DFT results

Within r2SCAN meta-GGA, ScMn$_{2}$Ga$_{4}$ (I4/mmm) is found to have a lattice constant a of 6.467 Å, a lattice constant c of 5.232 Å, a density of 6.584 g/cm³, a mean distance to the nearest neighbour of 2.610 Å and a shortest distance between two atoms of 2.571 Å.
Hg substituting for Ga in Ti4GaC2S (P-6m2) (1 in 4) was studied in vdW-DF2, where its density of states within about 0.4 eV of the Fermi level equals 0.408 states/eV per atom.
Within DFT (PBEsol), Sb at the Si position (Sb$_\text{Si}$) in MnFeSi$_{2}$ (Fm-3m) (1 of 16 replaced) is found to have a density of states within about 0.4 eV of the Fermi level of 0.746 states/eV per atom.
Hf5TaRu6 (Immm) was studied in SG4, where its density of states within about 0.4 eV of the Fermi level equals 0.492 states/eV per atom.